Calculated properties

| formula | case | theory | remark | mean length of the S-W bonds to the surface [Å] | mean Bader charge of a molecule's largest adsorbed fragment [e] | change in the cell's dipole moment from the uninhibited surface (positive if its positive end points outward) [e Å] |
|---|---|---|---|---|---|---|
| pristine W(110) | inhibitor layer of CF3C2H4SH (bound by CF3C2H4SH → C3H4SF3* + ½ H2), 1.48 nm² cell, 0.7 molecules per nm² | r2SCAN+rVV10 | its electronic state is in doubt | 2.43 | -0.63 | 0.06 |